Simulation summary

Crystal, Symmetry, Case, Theory, Remark, Result
"thermal ALD of IrSi on Si-terminated IrSi(011) (axes b < a < c) from Ir(acac)(CO)2, then SiCl4, then H2", -, "doses: 10 Pa for 2 s then 100 Pa for 10 s then 100 Pa for 10 s, with 5 s purges, acac: acetylacetonate", a mean-field microkinetic model on rev-vdW-DF2 (worse than guessing on published processes), "this model missed its lab check; growth from the precursor alone may be false; the precursor already loosens a ligand as it lands; the model has no sink for the precursor's carbon, so any that stays limits growth; saturation is unsure, as dense layers rebuild the surface; no growth of IrSi, with solid SiO2 favoured; that may be false, as this functional puts deposition too far uphill; not yet steady", net growth per cycle (GPC) of Ir at 200 °C 0.069 atoms/nm²; net growth per cycle (GPC) of Si at 200 °C 0.0054 atoms/nm²
bixbyite indium(III) oxide, Ia-3, "magnesium at the indium position (Mg_In), defect charge 0, S = 1/2, In position (6 × O, d_avg = 2.19 Å), ~C2 point symmetry", DD-PBE0 on HSE06 geometries, "a lower, rearranged state exists", total indium spin population -0.02 electrons; total magnesium spin population -0.01 electrons; total oxygen spin population 1.03 electrons
first transition state in the aqueous oxidation of the Si-H bond of Si(OSiH3)(SiH3)2-H (a cluster model of silicon's native oxide) by peracetic acid, -, "3 further explicit waters, etchant at 1 mol/L, multistep oxidation; at this point: Si-O forms and 2 H transfers", B3LYP-D4/C-PCM, -, Si–H(leaving group) distance 1.486 Å; magnitude of the imaginary wavenumber 255 cm⁻¹; length of the forming Si–O bond 2.115 Å; angle between the forming bond and the leaving-group bond 75 °
monoclinic (P21/c) ZrO2 with Ga on 6.25% of cation sites and F on 3.12% of anion sites, -, "zero pressure, one Zr30Ga2O62F2 SQS", HSE06 on r2SCAN+rVV10 geometries, not checked against measurements, "HOMO offset relative to the polar orthorhombic Pca2_1 phase, with levels aligned at the anions 0.01 eV; conduction-band-minimum shift from the polar Pca21 phase's value, anion-aligned -0.33 eV"